Computed values

FeB-type TiSi [Pnma], Hf substituting for Ti, 25% Hf; SCAN; density of states N(E) averaged over approximately E$_{F}$ ± 0.4 eV: 0.340 states/eV per atom
rhombohedral Si$_{7}$C$_{3}$Ge$_{4}$ [R3m], substitutional phosphorus impurity at the germanium site (next to 4 Si), doped with 8.33% phosphorus; GFN1-xTB (tight binding); density of states N(E) averaged over approximately E$_{F}$ ± 0.4 eV: 0.132 states/eV per atom
Ca2As5P [Cm]; DFT-PBEsol; density of states N(E) averaged over approximately E$_{F}$ ± 0.4 eV: 0.141 states/eV per atom; CaAs$_{3}$–CaP$_{3}$ mixing energy (C2/m endmembers as reference): 9.374 meV/atom
Ta2NbSi6 [C222], Al substituting for Si (next to 3 Nb, 9 Si and 2 Ta), 4.17% Al; DFT-PBE; density of states N(E) averaged over approximately E$_{F}$ ± 0.4 eV: 0.308 states/eV per atom
tetragonal intermetallic AuAg$_{9}$In$_{2}$ [P4/mmm]; DFT (r2SCAN); density of states N(E) averaged over approximately E$_{F}$ ± 0.4 eV: 0.282 states/eV per atom
Nb6BiSb [Pm-3]; DFT-PBE; density of states N(E) averaged over approximately E$_{F}$ ± 0.4 eV: 0.568 states/eV per atom
hexagonal niobium tungsten sulfide (NbWS$_{4}$) [P$\bar{6}$m2], substitutional vanadium impurity at the niobium site, sublattice concentration 1/4; DFT (r2SCAN); density of states N(E) averaged over approximately E$_{F}$ ± 0.4 eV: 0.222 states/eV per atom; spin polarisation of the electronic states near the Fermi level: -8.87 %; largest on-site spin moment: 1.160 μ_B
rutile-type IrO$_{2}$, substitutional fluorine impurity at the oxygen site, sublattice concentration 1/16; DFT-PBEsol; density of states N(E) averaged over approximately E$_{F}$ ± 0.4 eV: 0.457 states/eV per atom
orthorhombic zirconium titanium silicide (ZrTiSi$_{2}$) [Pmc2$_{1}$], substitutional indium impurity at the silicon site (next to 2 Si, 3 Ti and 4 Zr), sublattice concentration 1/16; DFT (LDA); density of states N(E) averaged over approximately E$_{F}$ ± 0.4 eV: 0.401 states/eV per atom
hexagonal intermetallic WRu [P$\bar{6}$m2], neutral antisite tungsten on the ruthenium sublattice, 36 atoms per supercell; DFT (r2SCAN); density of states N(E) averaged over approximately E$_{F}$ ± 0.4 eV: 0.881 states/eV per atom
monoclinic zirconium titanium palladium silicide (Zr$_{2}$TiPdSi$_{4}$) [Pm]; DFT (r2SCAN); density of states N(E) averaged over approximately E$_{F}$ ± 0.4 eV: 0.510 states/eV per atom
fcc Ag; r2SCAN+D3(BJ)-ATM; density of states N(E) averaged over approximately E$_{F}$ ± 0.4 eV: 0.281 states/eV per atom
cubic cobalt nickel silicide (CoNi$_{3}$Si$_{8}$) [Pm$\bar{3}$m], neutral vacant nickel site, 24 atoms per supercell; DFT-PBE; density of states N(E) averaged over approximately E$_{F}$ ± 0.4 eV: 0.252 states/eV per atom
tetragonal zirconium titanium niobium nitride (ZrTiNbN$_{3}$) [I4mm], substitutional vanadium impurity at the titanium site, sublattice concentration 1/5; DFT-PBE; density of states N(E) averaged over approximately E$_{F}$ ± 0.4 eV: 0.413 states/eV per atom
trigonal intermetallic LaYPd$_{5}$Zn$_{5}$ [P3m1]; DFT-PBEsol; density of states N(E) averaged over approximately E$_{F}$ ± 0.4 eV: 0.421 states/eV per atom
orthorhombic titanium molybdenum silicide (TiMoSi$_{2}$) [Pmm2]; DFT-PBEsol; density of states N(E) averaged over approximately E$_{F}$ ± 0.4 eV: 0.458 states/eV per atom
orthorhombic titanium molybdenum nitride (TiMoN$_{2}$) [Pmm2]; TPSS; density of states N(E) averaged over approximately E$_{F}$ ± 0.4 eV: 0.133 states/eV per atom
trigonal NbMoS$_{3}$Se [P3m1], substitutional chlorine impurity at the sulfur site (site 2 of 6), doped with 16.7% chlorine; DFT (LDA); density of states N(E) averaged over approximately E$_{F}$ ± 0.4 eV: 0.562 states/eV per atom
Th4As3PTe4 [I-42m]; DFT-PBEsol; density of states N(E) averaged over approximately E$_{F}$ ± 0.4 eV: 0.297 states/eV per atom; arithmetic mean of the Voigt and Reuss shear moduli: 40.35 GPa; isotropic Young's modulus in the Voigt–Reuss–Hill (VRH) scheme: 104.5 GPa; maximum zone-centre phonon frequency ω$_{max}$ of the modelled cell: 280.4 cm-1; ν$_{VRH}$: 0.296; longitudinal sound velocity v$_{l}$ (polycrystalline): 3.938 km s⁻¹
rhombohedral Zr$_{3}$CN [R3c], substitutional sulfur impurity at the carbon site, doped with 25% sulfur; DFT (LDA); density of states N(E) averaged over approximately E$_{F}$ ± 0.4 eV: 0.553 states/eV per atom
monoclinic TiPt$_{3}$SSe$_{7}$ [Pm]; r2SCAN+rVV10 (remark: doubtful); density of states N(E) averaged over approximately E$_{F}$ ± 0.4 eV: 0.183 states/eV per atom
tetragonal Na$_{2}$Re$_{2}$AsP [P4mm], neutral vacant rhenium site, +3% biaxial strain in the (001) plane, 24-atom supercell; DFT-PBE; density of states N(E) averaged over approximately E$_{F}$ ± 0.4 eV: 0.543 states/eV per atom
Cu3Au-type VPt$_{3}$; DFT-PBE; density of states N(E) averaged over approximately E$_{F}$ ± 0.4 eV: 1.065 states/eV per atom; spin polarisation of the electronic states near the Fermi level: 67.04 %; largest on-site spin moment: 1.438 μ_B [measured: VPt3 (phase not stated): ordered moment = 1 μB (for V, 1.7 K, atomically ordered)]
trigonal hafnium titanium telluride (HfTiTe$_{4}$) [P$\bar{3}$m1], substitutional niobium impurity at the hafnium site, sublattice concentration 1/4; optB86b-vdW; density of states N(E) averaged over approximately E$_{F}$ ± 0.4 eV: 0.447 states/eV per atom
Al2NAs [P-4m2]; WC; density of states N(E) averaged over approximately E$_{F}$ ± 0.4 eV: 0.206 states/eV per atom
tetragonal CSi$_{3}$ [P$\bar{4}$m2], neutral vacant carbon site, 32 atoms per supercell; DFT-PBE; density of states N(E) averaged over approximately E$_{F}$ ± 0.4 eV: 0.236 states/eV per atom
tungsten rhenium oxide (WReO$_{4}$), 2D form; rev-vdW-DF2; density of states N(E) averaged over approximately E$_{F}$ ± 0.4 eV: 0.369 states/eV per atom
rhombohedral Hf$_{3}$TiC$_{2}$N$_{2}$ [R3m], substitutional zirconium impurity at the hafnium site (site 1 of 3), doped with 8.33% zirconium; DFT (r2SCAN); density of states N(E) averaged over approximately E$_{F}$ ± 0.4 eV: 0.260 states/eV per atom
tetragonal hafnium zirconium nitride (HfZrN$_{2}$) [P4/nmm], substitutional carbon impurity at the nitrogen site (next to 5 Hf and 1 Zr), sublattice concentration 1/16; DFT-PBEsol; density of states N(E) averaged over approximately E$_{F}$ ± 0.4 eV: 0.296 states/eV per atom
orthorhombic Pt$_{2}$Pd$_{2}$GeSn [Pmmm], substitutional indium impurity at the palladium site, doped with 25% indium; LAK (remark: doubtful: it relaxed to a cell whose proportions differ from the given one's by over 8%); density of states N(E) averaged over approximately E$_{F}$ ± 0.4 eV: 0.401 states/eV per atom
rhombohedral intermetallic Li$_{3}$Ga$_{2}$ [R$\bar{3}$m], substitutional tin impurity at the gallium site, sublattice concentration 1/14; DFT-PBEsol; density of states N(E) averaged over approximately E$_{F}$ ± 0.4 eV: 0.173 states/eV per atom
cubic intermetallic YAu$_{4}$Ag [F$\bar{4}$3m], neutral antisite yttrium on the gold sublattice, 24 atoms per supercell; DFT-PBEsol; density of states N(E) averaged over approximately E$_{F}$ ± 0.4 eV: 0.420 states/eV per atom